Calculated properties

compound	space group	case	functional	remark	result
TaIrCo6	P4/mmm	neutral Ir-on-Ta antisite, 32-atom cell	PBEsol	-	DOS near EF (about ±0.4 eV) 1.394 states/eV per atom; electron spin polarization in an energy window around EF -6.18 %; cell spin magnetic moment 23.51 μB; maximum local spin moment 1.103 μB
TaRhCoZn	I4̄m2	neutral Co-on-Rh antisite defect, cell size N_atoms = 32	r2SCAN	-	DOS near EF (about ±0.4 eV) 0.391 states/eV per atom
Pd₂PtCu₂	Pm	-	MS1	-	DOS near EF (about ±0.4 eV) 0.818 states/eV per atom
Sc₄PtZn₂Ga	R3̄m	Lu dopant on a Sc site (8-fold site), site fraction 1/16	r2SCAN	-	DOS near EF (about ±0.4 eV) 0.510 states/eV per atom
BaNi3Zn2	P6/mmm	neutral Ne interstitial, 36-atom cell	LDA	-	DOS near EF (about ±0.4 eV) 0.481 states/eV per atom
Pd₂AgTe₄	Fd3̄m	Bi dopant on an Ag site, site fraction 1/8	HSE12s	-	DOS near EF (about ±0.4 eV) 0.471 states/eV per atom
TiAl3-type Pd₃In	-	Cd dopant on an In site, site fraction 1/8	r2SCAN+SOC	-	DOS near EF (about ±0.4 eV) 0.516 states/eV per atom
RuCoCu₂Al₆	P3m1	neutral Al-site vacancy (site 4 of 6), cell size N_atoms = 40	r2SCAN	-	DOS near EF (about ±0.4 eV) 0.383 states/eV per atom
HfFeB₄	Cmmm	neutral B-site vacancy (site 3 of 3), cell size N_atoms = 24	r2SCAN	-	DOS near EF (about ±0.4 eV) 0.328 states/eV per atom
In4N3P	P3m1	neutral In vacancy (site 4 of 4), 32-atom cell	PBEsol	-	DOS near EF (about ±0.4 eV) 0.252 states/eV per atom
Ba₂CuO₂F₂	I4/mmm	neutral Cu-site vacancy, cell size N_atoms = 35	r2SCAN	-	DOS near EF (about ±0.4 eV) 0.123 states/eV per atom
Ti3VMn4	P4/mmm	-	LDA	doubtful: the average over energy may be far from the value at the Fermi level itself, and can even change the other way	DOS near EF (about ±0.4 eV) 0.995 states/eV per atom